First-principles data

compound, space group, functional, formation energy [eV per atom]
NdB3O6, Pbcn, DFT-r2SCAN, -2.90
CuZnSe2, P3m1, DFT-r2SCAN, -0.49
TaNbN2, P-6, DFT-r2SCAN, -1.36
Cu7Ni2Te12, Pm, r2SCAN+rVV10, -0.09